Simulation summary

Compound & Symmetry & System & Method & Remark & Result \\
\hline
MgCd3HgTe5 & Cm & (010) surface, 4.6 Å film & rMS-RPBEl & doubtful: it includes the strain energy of another functional's geometry & γ_surf 0.11 J/m^2 \\
NbV₇B₈ & C2, no. 5 & - & GAM & - & calculated band gap 0.00 eV \\
Ta₃V₂C₅ & - & (100)-oriented film, ~9 Å thick ({211} of the parent cubic lattice), outermost Ta replaced by Hf & HSE06 hybrid DFT & - & N(E) within ~0.2 eV of E_F 0.353 states/eV per atom \\
Li2V2Os2SnPb & P-4m2 & - & DFT (PBEsol) & - & ΔE_mix vs. F4̄3m LiVOsSn and F4̄3m LiVOsPb 0.114 meV atom⁻¹ \\
6H-PbI2 & P3m1 & sheet, 1 layer & r²SCAN+D3(BJ) & - & valence band maximum below the vacuum level 6.64 eV \\
Pt₃Ag₃Te₈ & R3̄m, no. 166 & neutral Ag_Te (next to 1 Ag and 3 Pt), supercell size: 28 atoms & DFT (PBEsol) & - & N(E) within ~0.4 eV of E_F 0.545 states/eV per atom \\
WMoSi₂ & P4mm, no. 99 & Ta_Mo, sublattice concentration 1/8 & r2SCAN meta-GGA & - & N(E) within ~0.4 eV of E_F 0.300 states/eV per atom \\
Au₃In₃Sn₂(110) & Pmm2, no. 25 & t_film = 9.5 Å & r2SCAN meta-GGA & - & workfunction 4.39 eV \\
Ni2AuInSb & P3m1 & (11-20) surface, 8.5 Å film & DFT-LDA & doubtful: it includes the strain energy of another functional's geometry & γ_surf 1.37 J/m^2 \\
Ruddlesden-Popper Ba₂SnO₄ & - & Au_Sn, sublattice concentration 1/5 & HSE06 hybrid DFT & - & calculated energy gap between occupied and unoccupied states 1.444 eV; total magnetization of the cell 1 μ_B; largest single-site spin moment (m_max) 0.421 μ_B \\
AgBC4N4 & P-43m & Al substituting for C, 1 in 16 & HSE06 hybrid DFT & doubtful & calculated width of the largest electronic gap close to E_F 2.617 eV \\
Cd2Zn3S2Se3 & Imm2 & neutral S-on-Se antisite (next to 4 Zn), 30-atom cell, from the pure elements & SevenNet-0 (machine-learned potential) & - & E_f -0.11 eV \\
SrIr2In9 & P6/mmm & - & N12 & - & N(E) within ~0.4 eV of E_F 0.315 states/eV per atom \\
ZnV₂O₆ & Amm2, no. 38 & - & PBEsol+U & doubtful & hole effective mass (harmonic mean over directions) 1.652 m_0 \\
Ba₃W₂O₉ & R3̄c, no. 167 & Se_W, sublattice concentration 1/4 & DFT-LDA & doubtful: it includes the strain energy of another functional's geometry & substitution energy E_sub 6.23 eV \\
MnAu₄Ag(101) & P4/mmm, no. 123 & t_film = 9.4 Å & vdW-DF-C09 & not the ground state & workfunction 4.61 eV \\
Sr₂Zn₄GaSn₃ & P4̄m2, no. 115 & Bi_Sn (4-fold site), sublattice concentration 1/12 & r²SCAN+D3(BJ)-ATM & doubtful: it includes the strain energy of another functional's geometry & substitution energy E_sub 0.30 eV \\
rhombohedral ScF₃ & R3̄c, no. 167 & neutral Hᵢ, supercell size: 32 atoms & DFT (PBEsol) & - & total magnetization of the cell 1 μ_B \\
CuRh₂O₄ & I4₁/amd, no. 141 & Cl_O, sublattice concentration 1/16 & HSE06 hybrid DFT & doubtful: it includes the strain energy of another functional's geometry & substitution energy E_sub 1.10 eV \\
BaPd3Ga4 & P4/mmm & Al substituting for Ga, 1 in 16 & DFT (PBEsol) & - & N(E) within ~0.4 eV of E_F 0.458 states/eV per atom \\
CaB₂C₂ & I4/mcm, no. 140 & - & DFT-LDA & - & hole effective mass (harmonic mean over directions) 0.484 m_0 \\
ZrTaSi(100) & P4/nmm, no. 129 & t_film = 7.6 Å & r²SCAN+SOC & doubtful: it includes the strain energy of another functional's geometry & γ_surf 2.57 J/m^2 \\
In₇GaAsSb₇ & Cm, no. 8 & neutral Va_Sb (site 6 of 7), 48-atom cell, chemical potentials of the pure elements & DFT (PBEsol) & doubtful & E_f 2.41 eV \\
Ni₅Ge₃ & P6₃/mcm, no. 193 & neutral Va_Ni (8-fold site), 32-site supercell, μ_Ni at the Ni-rich limit & MS-B86bl & doubtful: it includes the strain energy of another functional's geometry & E_f 0.52 eV \\